Computed values

* cubic Li2AuGe (lithium gold germanide) in F-43m, #216: r²SCAN net spin moment 0.0 Bohr magnetons per atom
* trigonal CsScSn2O6 (cesium scandium tin oxide) in P-31m, #162: r2SCAN+rVV10 net spin moment 0.0 Bohr magnetons per atom
* cubic RbCaH3 (rubidium calcium hydride) in Pm-3m, #221: r2SCAN+rVV10 net spin moment 0.0 Bohr magnetons per atom
* monoclinic Li2ZnSiO4 in Pc, #7: r2SCAN+rVV10 net spin moment 0.0 Bohr magnetons per atom
* LiGe in I41/a: HSE net spin moment 0.0 Bohr magnetons per atom
* orthorhombic Pb2SnCl6 (lead tin chloride) in P2_12_12_1, #19: r2SCAN+rVV10 net spin moment 0.0 Bohr magnetons per atom
* Sb4Te2Se in R-3m: LDA net spin moment 0.0 Bohr magnetons per atom
* CdZnSe2 in P-4m2: r2SCAN+rVV10 net spin moment 0.0 Bohr magnetons per atom